{"formula": "grain boundary diffusion of Ti along the Σ5 (310)[001] symmetric tilt grain boundary in fcc Ir", "xc": "RPBE", "remark": "the same calculation in r2SCAN missed its lab check; may depend on the cell's width", "activation energy including any defect formation (along [1-30]) [eV]": 2.33, "activation energy in the easiest direction minus the bulk's [eV]": -1.89, "activation energy in the easiest direction minus the bulk's, plus the segregation energy [eV]": -2.10}